First-principles data

HSE06 (partly with r²SCAN force constants) + T-matrix run on 4H-SiC (P63mc), interstitial Mn, 4H polytype, charge +1 (remark: not checked against measurements; the defect's scattering is probably a little low; a charged defect's resonance can depend on the cell's size) finished: lowest resonant phonon-scattering frequency, sharp or broad, from the scattering phase shifts = 9.9 THz